Computed values

Compound  Space group  Case  Theory  Remark  Result  experimental value
BaIrSiO6  P312, No. 149  lattice parameters set to BaIrGeO6 values  PBEsol  -  near-Fermi-level density of states (DOS, window half-width ≈ 0.2 eV) 0.619 states/eV per atom; spin polarization around the Fermi energy 24.68 %; highest spin moment of any atom 0.692 μ_B  -
Hf3AlN  Cmcm, No. 63  -  HSE06  -  near-Fermi-level density of states (DOS, window half-width ≈ 0.2 eV) 0.362 states/eV per atom  -
La2PtP2  P63/mmc  -  MS0  -  near-Fermi-level density of states (DOS, window half-width ≈ 0.2 eV) 0.228 states/eV per atom  -
Ti3Ru2Fe  P4/mmm  at 12 GPa  PBEsol  -  near-Fermi-level density of states (DOS, window half-width ≈ 0.2 eV) 0.329 states/eV per atom  -
Ca2Pt2Zn  Immm  -  r2SCAN+SOC  -  near-Fermi-level density of states (DOS, window half-width ≈ 0.2 eV) 0.387 states/eV per atom  -
WPt6Ga  P4/mmm, No. 123  -  WC  -  near-Fermi-level density of states (DOS, window half-width ≈ 0.2 eV) 0.687 states/eV per atom  -
Hf3Mn2Ag  P4/mmm, No. 123  pressurized to 10 GPa  HSEsol  -  near-Fermi-level density of states (DOS, window half-width ≈ 0.2 eV) 0.359 states/eV per atom  -
TiFe4In  F-43m, No. 216  +2.4% isotropic strain within the (111) plane  PBEsol  doubtful  near-Fermi-level density of states (DOS, window half-width ≈ 0.2 eV) 0.694 states/eV per atom; spin polarization around the Fermi energy 7.34 %; highest spin moment of any atom 1.812 μ_B; E_MCA (positive: easy axis, negative: easy plane) 0.001 meV per atom; K_MCA (> 0 for an easy axis) 0.010 MJ/m³; M_orb for the most magnetic atomic species 0.046 μ_B  -
Cu2SiTe3  Imm2, No. 44  -  LDA  -  near-Fermi-level density of states (DOS, window half-width ≈ 0.2 eV) 0.136 states/eV per atom  -
TaMo2W3Al2  C2, No. 5  -0.5% isotropic strain within the (001) plane  rev-vdW-DF2  -  near-Fermi-level density of states (DOS, window half-width ≈ 0.2 eV) 0.307 states/eV per atom  -
Cd5SSe3Te  R3m, No. 160  -  PBEsol  -  near-Fermi-level density of states (DOS, window half-width ≈ 0.2 eV) 0.178 states/eV per atom  -
FeB-type titanium monosilicide  Pnma, No. 62  -  PBEsol  -  near-Fermi-level density of states (DOS, window half-width ≈ 0.2 eV) 0.297 states/eV per atom  -
L10 NiFe  P4/mmm  +3.38% shear strain between [100] and [001]  LDA  -  near-Fermi-level density of states (DOS, window half-width ≈ 0.2 eV) 0.717 states/eV per atom; mean magnitude of the group velocity on the Fermi surface 4.101 10⁵ m/s; spin polarization around the Fermi energy -19.01 %; highest spin moment of any atom 2.409 μ_B  unstrained Fe0.5Ni0.5 (alloy, Fm-3m): ordered moment = 2.6 μB (for Fe, neutron diffraction and magnetometry)
HfZr3Ni2Ge2Si2  Cm  at 2.5 GPa  WC  -  near-Fermi-level density of states (DOS, window half-width ≈ 0.2 eV) 0.575 states/eV per atom  -
Fe6Co2PtNi  P4mm  -  PBEsol  -  near-Fermi-level density of states (DOS, window half-width ≈ 0.2 eV) 0.830 states/eV per atom; spin polarization around the Fermi energy -44.66 %; highest spin moment of any atom 2.910 μ_B  -
Sc4BiTeSeS  P2/m, No. 10  -  LDA  -  near-Fermi-level density of states (DOS, window half-width ≈ 0.2 eV) 0.516 states/eV per atom  -
Zr2S3  C2/m, No. 12  [100] axis strained uniaxially by -1.5%  GFN1-xTB (tight binding)  -  near-Fermi-level density of states (DOS, window half-width ≈ 0.2 eV) 2.700 states/eV per atom; strain energy 0.783 meV per atom; applied uniaxial stress (σ > 0 for tension) -0.874 GPa  -
CaMnAsH  P4/nmm  -  LDA  -  near-Fermi-level density of states (DOS, window half-width ≈ 0.2 eV) 0.383 states/eV per atom; spin polarization around the Fermi energy -30.42 %; highest spin moment of any atom 1.610 μ_B; E_MCA (positive: easy axis, negative: easy plane) 0.067 meV per atom; K_MCA (> 0 for an easy axis) 0.736 MJ/m³; M_orb for the most magnetic atomic species 0.043 μ_B  -
Ba2TaTiO6  P4/mmm, No. 123  -  PBEsol  -  near-Fermi-level density of states (DOS, window half-width ≈ 0.2 eV) 0.212 states/eV per atom; G_H 110.4 GPa; isotropic Young's modulus in the Voigt–Reuss–Hill (VRH) scheme 275.8 GPa; single-crystal elastic constant C11 357.5 GPa; single-crystal elastic constant C12 103.6 GPa; single-crystal elastic constant C13 99.44 GPa  -
NbSn2Se2Te4  P3m1, No. 156  -  PBEsol  -  near-Fermi-level density of states (DOS, window half-width ≈ 0.2 eV) 0.746 states/eV per atom  -
Ba4Pd  Pm-3m, No. 221  -  MS-B86bl  -  near-Fermi-level density of states (DOS, window half-width ≈ 0.2 eV) 0.828 states/eV per atom  -
YbFe2O4  R-3m  -  PBEsol  doubtful  near-Fermi-level density of states (DOS, window half-width ≈ 0.2 eV) 1.331 states/eV per atom; spin polarization around the Fermi energy 14.47 %  -
CuPbH6  R-3m, No. 166  -  r2SCAN  -  near-Fermi-level density of states (DOS, window half-width ≈ 0.2 eV) 0.161 states/eV per atom  -
Au2AgSn  P4/mmm, No. 123  -  WC  -  near-Fermi-level density of states (DOS, window half-width ≈ 0.2 eV) 0.275 states/eV per atom; mean magnitude of the group velocity on the Fermi surface 10.14 10⁵ m/s  -
MnCo3Pd2Ni2  P-4m2, No. 115  -  HSE06  -  near-Fermi-level density of states (DOS, window half-width ≈ 0.2 eV) 0.377 states/eV per atom; spin polarization around the Fermi energy -40.45 %; highest spin moment of any atom 4.027 μ_B  -
Au2InBi  P4/mmm, No. 123  -  PBEsol  -  near-Fermi-level density of states (DOS, window half-width ≈ 0.2 eV) 0.425 states/eV per atom; mean magnitude of the group velocity on the Fermi surface 10.08 10⁵ m/s; single-crystal elastic constant C11 88.65 GPa; single-crystal elastic constant C12 97.61 GPa; single-crystal elastic constant C13 42.55 GPa; single-crystal elastic constant C33 155.2 GPa  -
TaCo2  Fd-3m  -  rev-vdW-DF2  -  near-Fermi-level density of states (DOS, window half-width ≈ 0.2 eV) 1.480 states/eV per atom; spin polarization around the Fermi energy -8.54 %; highest spin moment of any atom 0.186 μ_B  -
L12 Pt3Sn  -  under +1.8% shear between [110] and [001]  r2SCAN+SOC  -  near-Fermi-level density of states (DOS, window half-width ≈ 0.2 eV) 0.329 states/eV per atom; mean magnitude of the group velocity on the Fermi surface 2.601 10⁵ m/s; strain energy 1.205 meV per atom; shear stress 1.308 GPa  -
AuPd3  Cmmm, No. 65  -  PBEsol  -  near-Fermi-level density of states (DOS, window half-width ≈ 0.2 eV) 1.491 states/eV per atom; mean magnitude of the group velocity on the Fermi surface 2.757 10⁵ m/s  -
La2Cu2Au3  C2/m, No. 12  pressurized to 2 GPa  r2SCAN  -  near-Fermi-level density of states (DOS, window half-width ≈ 0.2 eV) 0.559 states/eV per atom  -
BaAuZn2Pb  I4mm  -  LDA  -  near-Fermi-level density of states (DOS, window half-width ≈ 0.2 eV) 0.424 states/eV per atom  -
Eu2MnH6  P-3m1, No. 164  lattice parameters set to Eu2MgH6 values  r2SCAN  -  near-Fermi-level density of states (DOS, window half-width ≈ 0.2 eV) 0.354 states/eV per atom; spin polarization around the Fermi energy 4.91 %; highest spin moment of any atom 6.589 μ_B  -